DFT results

We ran optB88-vdW//rev-vdW-DF2 on the splitting of surface-bound Ta(CH₃)₃Cl₂ into adsorbed Ta(CH₂)(CH₃)₂Cl₂ and one hydrogen adatom on the silicon-terminated (101̄2) face of TaSi₂ precovered with 7.9 chlorine atoms per square nanometer (in-plane cell area 1.53 nm²) (remark: the same calculation in rev-vdW-DF2 missed its lab check on clean surfaces' barriers; the surface itself rearranges; counts from the reactant's rearranged layer; the top may be too high, as its layer is in a higher form than the reactant's; may include a further rebuilding of the surface; it binds differently on the clean surface) and found that its transition-state energy relative to that on the clean surface, both referenced to the gas phase is 2.33 eV.

When an O atom (bonded to 2 In and 1 Zn; 3.49 Å from the defect) at an O vacancy with one H 3.1 Å away (charge -1; as H on metal; the missing O was bonded to 1 In, 1 Ga and 2 Zn; the metals nearest to the vacant site are In at 1.7 Å, In at 2.1 Å, Zn at 2.2 Å, Ga at 2.7 Å and Zn at 3.2 Å) in amorphous In-Ga-Zn-O (In:Ga:Zn = 1:1:2) is calculated with LAK on r2SCAN geometries (remark: such values missed their lab check; a learned potential made the glass; metals trap two of the electrons, and in HSE06 such forms are almost never as stable as charge +1; includes a lasting rearrangement of the glass), the C_Q(¹⁷O) is 2.65 MHz.

When amorphous Ni₅₅W₄₅ with one W atom replaced by Hf (site average) is calculated with RPBE on r2SCAN geometries (remark: the same calculation in r2SCAN missed its lab check; a learned potential made the glass; only 1 site gave a value; sites were chosen for an easy hop of the host's atom), the ΔE_a vs W self-diffusion, vacancy hop (barrier difference − binding) is -0.86 eV.

We ran r2SCAN on HSE06 geometries on silicon on the yttrium site neighboring a vacancy on the oxygen sublattice (SiY–VO) in cubic yttrium oxide (space group Ia3̄, #206) (charge +2, spin 1/2, on the Y site with 6 O at a mean 2.28 Å, about C1 symmetry, nucleus: O with 4 Y at 2.19 to 2.34 Å, 2.19 Å from the atom with the most spin) (remark: in a test radical the isotropic part was over 25% off the all-electron value) and found that its ¹⁷O isotropic hyperfine coupling constant is -22.2 MHz and its anisotropic ¹⁷O hyperfine coupling constant b (A∥ = a + 2b) is -5.11 MHz.

When an ordered monolayer of the carboxylic acid C12H24O3 (R-COOH → RCOO* + ½ H2, R = 11-hydroxyundecyl) on bare Au(111) (5.49 molecules per nm², 2 per cell) is calculated with r2SCAN+rVV10 on rev-vdW-DF2 geometries (remark: not checked against measurements; without the herringbone reconstruction), the average reaction energy per adsorbate (uncoated surface and gas as reference, negative = favourable) is -0.94 eV and the WF of the uncoated surface is 5.28 eV.

When Ir on Ga's site in β-Ga2O3 (space group C2/m) (charge +2, spin 1, on the Ga site with 6 O at a mean 2.00 Å, about Cs symmetry, nucleus: Ga with 6 O at 1.91 to 2.11 Å, 3.13 Å from the atom with the most spin, mean of 2 alike) is calculated with DD-PBE0 on HSE06 geometries (remark: the isotropic part lacks core polarization), the Fermi contact term for ⁶⁹Ga is -10.7 MHz and the dipolar hyperfine coupling T(⁶⁹Ga) (A∥ = A_iso + 2T) is 0.34 MHz.

When a Ga atom (bonded to 4 O; 3.23 Å from the defect) at an O vacancy holding two H (charge 0; as two H on metals; the missing O was bonded to 2 Ga and 2 Zn; nearest metals Zn at 1.7 Å, Ga at 2.0 Å, Ga at 2.2 Å, Zn at 2.4 Å and Zn at 3.5 Å) in amorphous gallium-zinc oxide (2:1 Ga:Zn) is calculated with LAK on r2SCAN geometries (remark: such values missed their lab check; a learned potential made the glass), the ⁷¹Ga QCC (C_Q) is 11.4 MHz.

We ran r2SCAN+rVV10 on tetragonal ZrO₂ (P42/nmc) with cation sites 3.12% occupied by Sr and O sites 1.56% vacant for compensation and 1.56% vacant uncompensated (zero stress, one Zr₃₁SrO₆₂ special quasirandom structure (SQS)) and found that its average Bader charge of Sr is 1.59 e, its average Bader charge of Zr is 2.65 e and its average Bader charge of O is -1.35 e.